{"formula": "C12H15ClN2OS", "sg": "P-1", "xc": "r²SCAN+rVV10", "second-order elastic constant C44 [GPa]": 5.2, "second-order elastic constant C55 [GPa]": 6.4, "second-order elastic constant C66 [GPa]": 5.4, "second-order elastic constant C14 [GPa]": 2.8, "second-order elastic constant C15 [GPa]": -0.1, "second-order elastic constant C16 [GPa]": -1.6}
{"formula": "AgSeO3", "sg": "P-1", "xc": "r²SCAN+rVV10", "hole effective mass mh* at 12° from the b* axis [m₀]": 2.0, "hole effective mass along a direction 2° from [101] [m₀]": 6.5, "hole effective mass along a direction 25° from [10−1] [m₀]": 16}
{"formula": "Ga4Pt2Pd2Sr3", "sg": "P-3m1", "xc": "r²SCAN", "density of states at the Fermi level with spin-orbit coupling [per eV per atom]": 0.51}
{"formula": "Cu2PbRbF8", "sg": "I-4", "xc": "r²SCAN", "net spin moment with SOC [μB per formula unit]": 1.00}
{"formula": "ThNa4Se4", "sg": "C2/m", "xc": "r²SCAN+rVV10", "electron effective mass along the b axis [m₀]": 0.57, "me* along a [m₀]": 1.6}
{"formula": "Fe2NdGe2", "sg": "I4/mmm", "xc": "r²SCAN", "principal EFG component Vzz at the Fe site [×10²¹ V/m²]": -0.65, "electric field gradient asymmetry η at the iron nucleus": 0.00, "principal EFG component Vzz at the Ge site [×10²¹ V/m²]": 8.03, "electric field gradient asymmetry η at the germanium nucleus": 0.00, "Ge NQCC (absolute value) [MHz]": 38.1, "maximum germanium nuclear quadrupole resonance (NQR) frequency [MHz]": 6.34}
{"formula": "CuCo4Sc5", "sg": "P4/mmm", "xc": "r²SCAN", "magnetic moment [μB per atom]": 0.15}
{"formula": "Ag2CsPS4", "sg": "I222", "xc": "r²SCAN+rVV10 shifted to the HSE06 gap", "refractive index at 589 nm for light polarized along a": 2.39, "refractive index n along [010] at λ = 589 nm": 2.35, "n (E ∥ c, λ = 589 nm)": 2.29}